Within PBEsol, the point defect Mn_V in trivanadium tetrasulfide [P63/m, #176] (on 1 of 12 sublattice sites) (remark: doubtful: it relaxed to a cell whose proportions differ from the given one's by over 8%) is found to have a DOS near EF (about ±0.4 eV) of 0.579 states/eV per atom, a spin polarization around the Fermi energy of 2.92 %, a total spin moment ms of the cell of 1.032 μB and a largest atomic spin magnetic moment of 1.163 μB. Within PBEsol, the point defect V_Rh^0 in Al3Rh2Fe [P4/mmm, #123] (24-atom cell, μi = μi(pure element)) is found to have a formation energy of 2.38 eV. The (11-20) face of Ga2In2AsSb3 [P3m1, #156] (thickness t = 6.6 Å) was studied in r2SCAN, where its EA equals 4.36 eV. Within LDA, the (111) face of dicesium cerium hexachloride [Fm-3m, #225] (thickness t = 18.3 Å) is found to have an EA of 5.37 eV. Within PBEsol, SrPb2Te2Se [Immm] is found to have an average volume per atom of 32.6 Å³/atom. Ga6In18SbSe23 [P31m, #157] was studied in rVV10 (remark: doubtful), where its largest atomic spin magnetic moment equals 0.021 μB. Within revTPSS, the (010) surface of ZrSSe [Pnma] (7.7 Å film) is found to have an EA of 4.57 eV. Within r2SCAN, the (100) face of AuCo2Hf2 [P4/mbm, #127] (thickness t = 6.9 Å) (remark: doubtful) is found to have a DOS near EF (about ±0.2 eV) of 0.841 states/eV per atom. Ta2Mo3CrC6 [P3m1] was studied in r2SCAN+SOC, where its DOS near EF (about ±0.4 eV) equals 0.425 states/eV per atom. In3GaAsPSb2 [Amm2] was studied in r2SCAN, where its average volume per atom equals 29.5 Å³/atom. Au substituting for Cd in Mg2Ag3Cd3 [P-6m2] (1 in 9) was studied in PBEsol, where its substitution energy equals -0.66 eV. A neutral Pb vacancy (site 3 of 4) in Pb4SnZnTe6 [P1] (36-atom cell) was studied in PBEsol, where its average displacement of first-nearest-neighbor atoms away from the defect site equals -0.023 Å and its displacement d_max of the most displaced host atom equals 0.863 Å. Within MACE-MPA-0 (machine-learned potential), Pt substituting for Ge in hexagonal GeSb4Te7 [P-3m1] (1 in 4) (remark: doubtful: it includes the strain energy of another functional's geometry) is found to have a substitution energy of 0.03 eV. Within optB86b-vdW, the (10-10) surface of LaCuGa [P-62m] (18.2 Å film) is found to have a DOS near EF (about ±0.2 eV) of 0.723 states/eV per atom. The point defect S_Cl (site 2 of 2) in PbCaNa2Cl6 [R3, #146] (on 1 of 18 sublattice sites) was studied in DD-r2SCANH, where its calculated HOMO-LUMO energy gap ΔEHL equals 3.858 eV, its total spin moment ms of the cell equals 1 μB and its largest atomic spin magnetic moment equals 0.538 μB. Rb4KF5 [I4/mmm] was studied in r2SCAN, where its average volume per atom equals 21.7 Å³/atom. Within PET-OMat-S (machine-learned potential), the point defect Al_Mg in InYMg [P31m, #157] (on 1 of 9 sublattice sites) is found to have a substitution energy of 0.06 eV. Within PBEsol, the point defect Co_Fe^0 in CoFeSb4 [P2/m, #10] (24 atoms/cell) is found to have an average displacement of first-nearest-neighbor atoms away from the defect site of 0.011 Å and a displacement d_max of the most displaced host atom of 0.019 Å. Within PBEsol, BaCa3Pd [I4mm] is found to have a polycrystalline shear modulus in the Voigt-Reuss-Hill approximation of 11.19 GPa, a VRH-averaged elastic modulus E of 28.15 GPa, a second-order elastic constant C11 of 44.89 GPa, a second-order elastic constant C12 of 12.79 GPa, a second-order elastic constant C13 of 9.80 GPa and a second-order elastic constant C33 of 26.34 GPa. Within GFN1-xTB (tight binding), Al3InP3Sb [Cm, #8] is found to have an average volume per atom of 23.1 Å³/atom. Within r2SCAN+D3(BJ), Be3SeS2 [C2/m, #12] (remark: doubtful) is found to have a conduction-band effective mass of 0.52 m₀. The point defect Pb_Mn in Heusler SnCo2Mn (on 1 of 8 sublattice sites) was studied in BEEF-vdW, where its DOS near EF (about ±0.4 eV) equals 0.414 states/eV per atom, its spin polarization around the Fermi energy equals 42.08 %, its total spin moment ms of the cell equals 37.18 μB and its largest atomic spin magnetic moment equals 3.261 μB. The point defect La_Sr in InPd4Sr2As3 [C222, #21] (on 1 of 6 sublattice sites) was studied in optB88-vdW (remark: doubtful: it includes the strain energy of another functional's geometry), where its substitution energy equals -0.42 eV. Within LDA, the point defect V_As^0 in PbCdAs2 [I-42d, #122] (32-atom cell, μi = μi(pure element)) (remark: doubtful: it includes the strain energy of another functional's geometry) is found to have a formation energy of 0.96 eV. GaV4C2 [Cmcm, #63] was studied in PBEsol, where its DOS near EF (about ±0.4 eV) equals 0.636 states/eV per atom. Within revTPSS, the (11-20) face of wurtzite aluminium phosphide (thickness t = 7.7 Å) is found to have a VBM depth below vacuum of 5.90 eV. Within BEEF-vdW, Sn3CdTe4 [P4/mmm, #123] (remark: doubtful) is found to have a DOS near EF (about ±0.4 eV) of 0.196 states/eV per atom. ordered Sn0.4Si0.2Ge0.4 [C2/m, #12] was studied in PBEsol, where its calculated Eg equals 0.00 eV. Within r2SCAN+D3(BJ), a neutral Na vacancy (5-fold site) in Na2In2SiS6 [Cc] (44-atom cell) is found to have a calculated largest Eg near the Fermi energy of 2.192 eV and a calculated HOMO-LUMO energy gap ΔEHL of 0.555 eV. Experiment gives undoped Na2In2SiS6 (monoclinic, Cc) a band gap of 3.27 eV. The point defect Se_As (site 2 of 2) in Ba2GeAs2 [P21/c, #14] (on 1 of 16 sublattice sites) was studied in BEEF-vdW (remark: doubtful: it includes the strain energy of another functional's geometry), where its substitution energy equals -0.79 eV. Within EV93, a sheet of ScSeCl [Pmmn] (1 layer) is found to have a directionally averaged hole effective mass (harmonic mean) of 0.389 m₀. Within EAM (force field), the (001) face of Mo4W2Ta2Ti [C2/m, #12] (thickness t = 13.4 Å) is found to have a γ_surf of 2.17 J m-2.